Simulation summary

Formula  Case  Functional  Remark  Result
non-crystalline InGaZnO4  O atom (bonded to 1 In, 1 Ga and 1 Zn; 3.26 Å from the defect) at an O vacancy (charge 0; the missing O was bonded to 3 In and 1 Ga; nearest metals In at 1.7 Å, In at 2.2 Å, Ga at 2.2 Å, In at 2.3 Å and Ga at 3.5 Å)  DFT (r2SCAN)  such values missed their lab check; a learned potential made the glass; it may ionize in a larger cell  C_Q (e²qQ/h) of ¹⁷O 5.00 MHz; asymmetry parameter of the nuclear quadrupole interaction 0.82
amorphous InZnO_x (In/Zn = 1/1)  O atom (bonded to 4 In; 3.83 Å from the defect) at interstitial H (charge +1; as a hydroxyl; nearest metals Zn at 2.4 Å, Zn at 2.6 Å, In at 2.6 Å, In at 2.8 Å and In at 3.0 Å)  HSE06 on r2SCAN geometries  such values missed their lab check; a learned potential made the glass; the sign means little, as η is near 1  C_Q (e²qQ/h) of ¹⁷O -2.03 MHz